First-principles data

* CaTaNb2O6 (#8), lattice fixed to that of BaTaNb2O6: MS2 computed band gap 0.00 eV
* NaLiCu2Se2 (#99), +3% strain applied along the [001] axis: GW (G0W0 from PBE) computed band gap 0.80 eV